Simulation summary

Q: What does HISS give for C22H8S6 [P-1] (at 0.5 GPa) (remark: doubtful)?
A: The average electron effective mass is 7.39 m_e.

Task: estimate the MACE-MPA-0 (machine-learned potential) result for tetragonal ordered Sc₀.₈Ga₀.₂N [I4/m, No. 87].
Answer: volume 11 Å³/atom

Q: What does DFT (PBEsol) give for trigonal CaRhO₆Br [P312, No. 149] (biaxially strained by +2.4% in the (0001) plane)?
A: The volume is 13 Å³/atom.

Task: estimate the DFT (r2SCAN) result for 4H-GeC [P63mc] (-4.5% uniaxial strain along [0001], other dimensions held).
Answer: mean nearest-neighbour distance 1.923 Å, shortest C nearest-neighbour distance 1.917 Å and maximum first-shell C–neighbour separation r_max 1.958 Å

Q: What does hybrid DFT (HSE06) give for trigonal Sn₆SiC [P3m1, No. 156] (remark: doubtful: it includes the strain energy of another functional's geometry)?
A: The formation energy is 0.5 eV/atom.

Task: estimate the MACE-MPA-0+D3(BJ) (machine-learned potential) result for monoclinic Ba₄Sr₃MgGe₄ [Pm, No. 6] (+2.25% biaxial strain in (001), no Poisson relaxation).
Answer: strain energy Es 7.100 meV per atom and mean in-plane stress σ∥ (positive = tensile) 1.443 GPa

Task: estimate the DFT-LDA result for a sheet of CdBr2 (on the lattice of CdCl2).
Answer: electron affinity χ 3.9 eV

Task: estimate the HSE06+D3 result for monoclinic C₄H₁₀N₄O₂ [P2₁/c, No. 14] (+1.8% [010]/[001] shear strain).
Answer: computed energy band gap 5.8 eV

Task: estimate the DFT (PBEsol) result for trigonal Ni₃Sn₄ [P3̄m1, No. 164].
Answer: formation energy -0.2 eV/atom
When Ni3Sn4 (phase not stated) is measured, the formation enthalpy is -168 kJ/mol, or -0.249 eV/atom (298 K, nominal composition Ni0.42Sn0.58, tin solution calorimetry).

Task: estimate the hybrid DFT (HSE06) result for trigonal In₂Al₄As₅Bi [P3m1, No. 156] (biaxially strained by -2.25% in the (0001) plane).
Answer: relative change in the (0001) interplanar spacing 1.186 %

Task: estimate the DFT-LDA result for tetragonal CdPd₅Zn₂ [P4₂/mmc, No. 131] (remark: doubtful: it includes the strain energy of another functional's geometry).
Answer: configurational energy (I4/mmm ordering taken as zero) -27.37 meV per atom

Task: estimate the DFT (PBEsol) result for CaIn2SiO6 [Cc] (at 6 GPa).
Answer: average electron effective mass 0.35 m_e